substitutional P on Si site 3 (2 Ni and 2 Si neighbors) in layer 1 of the a-Ni0.50Si0.50/Si interface (sample 2) was studied in DFT (r2SCAN), where its volume added by the dopant equals 0.403 Å³, its energy left once the dopant is taken out equals 0.0013 eV and its volume change left once the dopant is taken out, in size equals 0.033 Å³.

Within HSE06 (PySCF), H3Si–SiH3 bond insertion by B(OCH3) is found to have an insertion barrier of 51.72 kJ/mol, a reaction energy of -189.80 kJ/mol and a singlet-triplet gap of the attacker of 256.24 kJ/mol.

Within HSE06 + SOC, Sb_Si at the a-Pt0.50Si0.50/Si contact (plane 4, site 2, 4 Si neighbours, sample 1) is found to have a segregation energy from the bulk of -0.739 eV and a shift of the electron barrier of -1.21 eV.

O2 on a one-atom-thick Re overlayer on Ir(111) (strained by -3.6%, O adatoms at 3/4 ML) was studied in the mean of r²SCAN and BEEF-vdW (remark: may be unconverged), where its work function before O2 arrives equals 6.37 eV.

C in a void on the film side of the a-Ti0.50Ge0.50/Ge interface (sample 2, site 3, neighbors: 1 Ge) was studied in PET-MAD (a learned potential, unrelaxed), where its segregation energy from the bulk equals 0.979 eV.

Within LDA (CP2K, unrelaxed, basis: double-ζ polarised), a Σ11(113) grain boundary in Cu with its tight atom taken out, in a 2-fold cell is found to have a specific resistance of 0.2358 fΩ m².

Within r²SCAN (our DFT code, relaxing), a Σ7(123) grain boundary in Ir with Cl for its tight atom is found to have a segregation energy per defect of -1.76 eV, a boundary energy of 0.499 J/m² and an excess volume of 0.965 Å.

Within PET-MAD (a learned potential), a Σ3(111) grain boundary in Co with its tight atom taken out, in a 7-fold cell is found to have a segregation energy per defect of -0.104 eV, a boundary energy of 0.887 J/m² and an excess volume of 0.218 Å.